Calculated properties

* lithium hexafluorostannate (P3̄1m): r2SCAN (remark: without LO-TO splitting) top zone-centre optical mode 572 cm⁻¹
* InRh2Si (P4/mmm): LDA+SOC density of electronic states g(E) within roughly 0.2 eV on either side of the Fermi level 0.334 states/eV per atom, avg. Fermi velocity v_F 5.380 10⁵ m/s
* AgAuCuSbTe₄ (P222): HSE06 calculated electronic band gap 0.00 eV
* BaZrN₂O₈ (P3̄m1): PBEsol (remark: doubtful) directional harmonic mean hole mass ⟨1/m_h*⟩⁻¹ 2.353 mₑ
* Hf₆VMoSi₄ (C2/m): r²SCAN+rVV10 (remark: doubtful: it includes the strain energy of another functional's geometry) mixing energy relative to Hf₃MoSi₂ and Hf₃VSi₂ in the Cmmm structure 2.793 meV per atom
* VNiGa (I4mm), in the VRuGa lattice: PBEsol ρ_0λ within the basal plane 8.709 10⁻¹⁶ Ω m², ρλ figure of merit for c-axis transport 10.43 10⁻¹⁶ Ω m²
* SrCaSc₄O₈ (F4̄3m), (110) biaxial strain, ε_∥ = +2.25%, ε_⊥ = 0: r2SCAN (remark: without LO-TO splitting) top zone-centre optical mode 616 cm⁻¹
* RbTaF₃ (Pm3̄m): rMGGAC calculated electronic band gap 0.00 eV
* Ag₂HgGeS₄ (I4̄2m): PET-OMAD-S (machine-learned potential) (remark: without LO-TO splitting) top zone-centre optical mode 359 cm⁻¹
* SrAgCuSi₂ (I4̄m2): LDA formation enthalpy -0.37 eV/atom
* YFe₂Ga₂C (P4/mmm), (001)-plane biaxial strain: -3%: PBEsol volume per atom 12.7 Å³ per atom
* VNi2Al (Fm-3m): PBEsol volume per atom 11.8 Å³ per atom
* Pb₂CdS₂Se (Cm), (001) biaxial strain, ε_∥ = +3%, ε_⊥ = 0: LDA calculated electronic band gap 0.89 eV
* LaZrAu₂Ge₂ (P3̄m1): optPBE-vdW volume per atom 21.7 Å³ per atom
* Mg₂SeTe (R3m): HSE12 calculated minimum direct band gap 2.884 eV
* YCu2As2 (P-3m1): AM05 formation enthalpy -0.61 eV/atom